Calculated properties

When dissolved Sb in ScAl (Pm-3m) (rich limits set by the pure elements or spontaneous vacancies, ignoring other compounds) is calculated with DFT-r2SCAN (remark: this method missed its lab check; this route is in doubt), the activation energy for Al-vacancy-mediated diffusion at equilibrium under Sc-rich conditions, referenced to the most stable site is 2.74 eV and the Al-rich equilibrium activation enthalpy of diffusion via V_Al, with its most stable site as the zero of energy is 3.72 eV.
We ran CCSD(T)//ωB97X-D3(BJ) on gaseous SbCl2(NEt2) (name: dichloro(diethylamido)antimony) (remark: not checked against measurements) and found that its vertical ionization potential is 8.61 eV, its EA (adiabatic) is 1.42 eV and its E(neutral) − E(anion) at the anion's equilibrium geometry is 2.94 eV.
We ran RPBE on rescaled r2SCAN geometries on the Cl-O pair (Cl off-centre on a vacant Ir site and O off-centre on a vacant Ir site) in cubic iridium (Fm-3m, no. 225) (108 sites, Cl–O distance 2.69 Å, site-to-site distance 2.72 Å, zero shared host neighbours, Cl 4-fold and O 3-fold coordinated by Ir) (remark: the same calculation in r2SCAN missed its lab check on indium's pairs in Cu and Ag; may include binding to the vacancies beside the guests; the interaction reaches far, so further shells and periodic images may matter) and found that its Eb (positive if bound) is 1.717 eV.
We ran DFT-r2SCAN on a Zn atom (bonded to 4 O; 3.23 Å from the defect) at interstitial H (charge -1; as H on metal; nearest metals Zn at 1.6 Å, Zn at 1.8 Å, Zn at 3.1 Å, Zn at 3.2 Å and Ga at 3.3 Å) in amorphous Ga-Zn mixed oxide with a molar Ga-to-Zn ratio of 1:5 (remark: such values missed their lab check; a learned potential made the glass; usually not the lowest form at this charge) and found that its QCC C_Q for Zn-67 is -18.9 MHz and its EFG asymmetry parameter η is 0.73.